DFT results

r²SCAN gives Sc5Mg2 [I4/mmm] an ω$_p$ of 2.22 eV, a Fermi velocity v$_F$ (rms) of 3.35 ×10⁵ m/s, a bulk resistivity × electron mean free path of 38.6 ×10⁻¹⁶ Ω m², an ω$_p$,min of 0.73 eV, a highest plasma frequency ω$_p$ in any direction of 2.67 eV and a ρ$_{0λ}$ along the best axis of 27.4 ×10⁻¹⁶ Ω m².

r²SCAN gives Nb$_2$LaO$_6$ [No. 12] an ω$_p$ of 2.19 eV, a Fermi velocity v$_F$ (rms) of 5.79 ×10⁵ m/s, a bulk resistivity × electron mean free path of 60.1 ×10⁻¹⁶ Ω m², an ω$_p$,min of 0.09 eV, a highest plasma frequency ω$_p$ in any direction of 3.73 eV and a ρ$_{0λ}$ along the best axis of 20.7 ×10⁻¹⁶ Ω m².

r²SCAN gives Zr2Ir5Ga [Pbam] an ω$_p$ of 2.65 eV, a Fermi velocity v$_F$ (rms) of 2.73 ×10⁵ m/s, a bulk resistivity × electron mean free path of 24.2 ×10⁻¹⁶ Ω m², an ω$_p$,min of 2.42 eV, a highest plasma frequency ω$_p$ in any direction of 2.82 eV and a ρ$_{0λ}$ along the best axis of 19.7 ×10⁻¹⁶ Ω m².

r²SCAN predicts that W$_3$V$_2$Ti$_2$ [No. 166] has an ω$_p$ of 4.55 eV, a Fermi velocity v$_F$ (rms) of 3.82 ×10⁵ m/s, a bulk resistivity × electron mean free path of 10.1 ×10⁻¹⁶ Ω m², an ω$_p$,min of 4.36 eV, a highest plasma frequency ω$_p$ in any direction of 4.64 eV and a ρ$_{0λ}$ along the best axis of 9.74 ×10⁻¹⁶ Ω m².

r²SCAN predicts that La3Pt2Cu2Si4 [Immm] has an ω$_p$ of 3.36 eV, a Fermi velocity v$_F$ (rms) of 3.70 ×10⁵ m/s, a bulk resistivity × electron mean free path of 17.9 ×10⁻¹⁶ Ω m², an ω$_p$,min of 2.86 eV, a highest plasma frequency ω$_p$ in any direction of 3.68 eV and a ρ$_{0λ}$ along the best axis of 15.6 ×10⁻¹⁶ Ω m².

r²SCAN predicts that In$_3$RhSc$_4$ [No. 123] has an ω$_p$ of 3.65 eV, a Fermi velocity v$_F$ (rms) of 4.42 ×10⁵ m/s, a bulk resistivity × electron mean free path of 18.5 ×10⁻¹⁶ Ω m², an ω$_p$,min of 3.12 eV, a highest plasma frequency ω$_p$ in any direction of 3.89 eV and a ρ$_{0λ}$ along the best axis of 15.9 ×10⁻¹⁶ Ω m².

r²SCAN gives Zr6AlS2 [Pnnm] an ω$_p$ of 2.37 eV, a Fermi velocity v$_F$ (rms) of 2.87 ×10⁵ m/s, a bulk resistivity × electron mean free path of 26.5 ×10⁻¹⁶ Ω m², an ω$_p$,min of 1.40 eV, a highest plasma frequency ω$_p$ in any direction of 3.57 eV and a ρ$_{0λ}$ along the best axis of 12.0 ×10⁻¹⁶ Ω m².

r²SCAN gives Nb$_2$HfC$_3$ [No. 71] an ω$_p$ of 6.08 eV, a Fermi velocity v$_F$ (rms) of 7.61 ×10⁵ m/s, a bulk resistivity × electron mean free path of 10.4 ×10⁻¹⁶ Ω m², an ω$_p$,min of 5.34 eV, a highest plasma frequency ω$_p$ in any direction of 6.64 eV and a ρ$_{0λ}$ along the best axis of 8.82 ×10⁻¹⁶ Ω m².